the As2CrNi (010) surface (space group Pnnm) (top layer 2 As, then Ni and, on the other side, top layer 2 As, then Cr2Ni2, 2 As, 2 As and Cr2Ni) was studied in DFT (r2SCAN), where its avg. surface energy γs equals 0.89 J/m^2 and its mean direction-averaged surface stress (tensile positive) equals 0.2 N/m.

the Ba3Ge2N2 (001) surface (space group P21/m) (top layer BaGe, then BaGe and, on the other side, top layer N, then Ba) was studied in r²SCAN+rVV10, where its avg. surface energy γs equals 1.10 J/m^2 and its mean direction-averaged surface stress (tensile positive) equals -0.3 N/m.

Within DFT (r2SCAN), the BiCGaY4 (001) surface (space group Cmcm) (top layer Y2GaCBi, then 2 Y and, on the other side, top layer 2 Y, then Y2GaCBi) is found to have an avg. surface energy γs of 1.31 J/m^2 and a mean direction-averaged surface stress (tensile positive) of 0.9 N/m.

the Rh5ScY4 (001) surface (space group P4/mmm) (top layer half a plane of Y, then Rh, Y, Rh, Y, Rh and Sc and, on the other side, top layer half a plane of Y, then Rh, Y, Rh and Sc) was studied in DFT (r2SCAN), where its avg. surface energy γs equals 1.78 J/m^2 and its mean direction-averaged surface stress (tensile positive) equals 3.7 N/m.

Within DFT (r2SCAN), the LaPtSn (0001) surface (space group P-62m) (top layer Pt2Sn3, then La3Pt and, on the other side, top layer La3Pt, then Pt2Sn3) is found to have an avg. surface energy γs of 1.37 J/m^2 and a mean direction-averaged surface stress (tensile positive) of 1.5 N/m.

Within DFT (r2SCAN), the BeCdP4Sn2 (101) surface (space group I-4) (top layer half a plane of Cd, then P) is found to have an avg. surface energy γs of 0.92 J/m^2 and a mean direction-averaged surface stress (tensile positive) of 1.2 N/m.

the dhcp La (0001) surface (top layer La, then La) was studied in DFT (r2SCAN), where its avg. surface energy γs equals 0.74 J/m^2 and its mean direction-averaged surface stress (tensile positive) equals 0.6 N/m.

the Pd2Pt2S3Se (102) surface (space group P-4m2) (top layer SeS, then Pd2Pt2 and, on the other side, top layer S, then S and Pd2Pt2) was studied in DFT (r2SCAN), where its avg. surface energy γs equals 0.78 J/m^2 and its mean direction-averaged surface stress (tensile positive) equals 0.4 N/m.

The (010) surface of SmNiO3 (space group Pnma) (ending in half a plane of O over Ni and, on the other side, ending in half a plane of O over SmO) was studied in DFT (r2SCAN), where its avg. surface energy γs equals 1.86 J/m^2 and its mean direction-averaged surface stress (tensile positive) equals 0.9 N/m.

Within DFT (r2SCAN), the (001) surface of Sc2Mg2PtAuZn2 (space group P-4m2) (ending in half a plane of AuZn over ScMg) is found to have an avg. surface energy γs of 1.43 J/m^2 and a mean direction-averaged surface stress (tensile positive) of 1.2 N/m.

Within DFT (r2SCAN), the Al9La2Rh3 (001) surface (space group Cmcm) (top layer La2Al3, then 2 Al and, on the other side, top layer 2 Al, then Al) is found to have an avg. surface energy γs of 1.42 J/m^2 and a mean direction-averaged surface stress (tensile positive) of 1.7 N/m.

the AuBa8IrPt2 (110) surface (space group Cmmm) (top layer half a plane of Ba, then Ba and 2 Pt and, on the other side, top layer half a plane of Ba, then 2 Ba) was studied in DFT (r2SCAN), where its avg. surface energy γs equals 0.56 J/m^2 and its mean direction-averaged surface stress (tensile positive) equals 0.3 N/m.

the Al2Cu2SSe3 (110) surface (space group C2) (top layer Cu, then Se and, on the other side, top layer Se, then Al and Se) was studied in DFT (r2SCAN), where its avg. surface energy γs equals 0.48 J/m^2 and its mean direction-averaged surface stress (tensile positive) equals 0.2 N/m.

The (101) surface of CdSnSb2 (space group I-42d) (ending in half a plane of Cd over Sb and Cd and, on the other side, ending in half a plane of Cd over Sb and Sn) was studied in r²SCAN+rVV10, where its avg. surface energy γs equals 0.61 J/m^2 and its mean direction-averaged surface stress (tensile positive) equals 0.6 N/m.

The (101) surface of chalcopyrite ZnGeAs2 (space group I-42d) (ending in half a plane of As over Zn, As and Ge) was studied in DFT (r2SCAN), where its avg. surface energy γs equals 0.79 J/m^2, its onset of empty surface states below the bulk CB edge equals 0.21 eV and its mean direction-averaged surface stress (tensile positive) equals 1.9 N/m.

Within DFT (r2SCAN), the (0001) surface of Zr6RhBi2 (space group P-62m) (ending in Zr3Rh over Zr3Bi2 and, on the other side, ending in Zr3Bi2 over Zr3Rh) is found to have an avg. surface energy γs of 1.60 J/m^2 and a mean direction-averaged surface stress (tensile positive) of 0.8 N/m.

Within r²SCAN+rVV10, the AgAuBaBi2 (001) surface (space group P21/m) (top layer half a plane of Ag, then Ba and, on the other side, top layer half a plane of Ag, then 2 Bi) is found to have an avg. surface energy γs of 0.85 J/m^2 and a mean direction-averaged surface stress (tensile positive) of 0.6 N/m.

the C2CaO6Sr (010) surface (space group Pmc21) (top layer O, then 2 O and, on the other side, top layer O, then C) was studied in DFT (r2SCAN), where its avg. surface energy γs equals 0.62 J/m^2, its occupied surface-state energy relative to the VBM equals 0.61 eV, its onset of empty surface states below the bulk CB edge equals 0.24 eV and its mean direction-averaged surface stress (tensile positive) equals 1.1 N/m.

Within r²SCAN+rVV10, the AsInTeZn (01-18) surface (space group R3m) (top layer half a plane of InAs, then ZnTe) is found to have an avg. surface energy γs of 0.65 J/m^2 and a mean direction-averaged surface stress (tensile positive) of 0.4 N/m.

Within DFT (r2SCAN), the PPt5Sn (101) surface (space group P4/mmm) (top layer Pt, then Pt and Pt and, on the other side, top layer Pt, then Pt and SnP) is found to have an avg. surface energy γs of 1.25 J/m^2 and a mean direction-averaged surface stress (tensile positive) of 1.5 N/m.

Within DFT (r2SCAN), the Al2MgPdPt2Zr3 (010) surface (space group Amm2) (top layer MgZrPd, then Al and, on the other side, top layer Al, then Pt) is found to have an avg. surface energy γs of 1.87 J/m^2 and a mean direction-averaged surface stress (tensile positive) of 1.3 N/m.

Within DFT (r2SCAN), the La4NiSi3 (011) surface (space group Pmm2) (top layer 2 La, then NiSi and, on the other side, top layer 2 La, then 2 Si) is found to have an avg. surface energy γs of 1.14 J/m^2 and a mean direction-averaged surface stress (tensile positive) of 1.1 N/m.

Within r²SCAN+rVV10, the La6S2Se3Si (001) surface (space group C2/m) (top layer S, then La, Se and La and, on the other side, top layer La, then Se, La and Si) is found to have an avg. surface energy γs of 1.19 J/m^2 and a mean direction-averaged surface stress (tensile positive) of 0.3 N/m.

The (101) surface of Au2O3 (space group Fdd2) (ending in half a plane of AuO over O) was studied in DFT (r2SCAN), where its avg. surface energy γs equals 1.03 J/m^2 and its mean direction-averaged surface stress (tensile positive) equals 0.0 N/m.